| Crystal | Symmetry | Method | Remark | Bulk elastic modulus [GPa] |
|---|---|---|---|---|
| Mn3FePd4 | P4/mmm | DFT-PBEsol | not the ground state | 163 |
| orthorhombic GaCu2YCa | Imm2, no. 44 | DFT-r2SCAN | - | 71 |